First-principles data

Formula & Space group & System & Theory & Remark & Result \\
\hline
VTaO4 & P21/c & (010)-oriented surface, 7.0 Å film & hybrid DFT (HSE06) & - & net moment 0.3 μB/atom \\
NiAs-type PdTe & - & neutral Te-on-Pd antisite defect, 32-atom cell & DFT (PBEsol) & - & density of states within about 0.4 eV of the Fermi level 0.505 states/eV per atom \\
ScTe & P63/mmc & Pb replacing Sc, 1 in 16 & DFT (r2SCAN) & - & substitution energy 2.7 eV \\
Cu2GeSeTe2 & Imm2 & (100)-oriented surface, 8.5 Å film & DFT (r2SCAN) & - & work function 5.1 eV \\
CeCuOTe & P4/nmm & - & hybrid DFT (HSE06) & doubtful: it includes the strain energy of another functional's geometry & energy of formation -2.2 eV/atom \\
Rh5Pt2 & I4/mmm & (100) surface, 5.4 Å film & BLYP & doubtful: the cells may differ in a second way, such as a distortion that only some of them made, so their differences needn't come from the stated change & density of states within about 0.2 eV of the Fermi level 1.977 states/eV per atom \\
Cr2ZrS4 & C2/m & (001)-oriented surface, 5.4 Å film & hybrid DFT (HSE06) & - & density of states within about 0.2 eV of the Fermi level 0.229 states/eV per atom; spin polarisation near the Fermi level -57.16 %; largest spin moment on one atom 3.111 μB \\
Mg4MoW3N8 & Imm2 & - & evGW0@PBEsol & - & calculated band gap 1.4 eV \\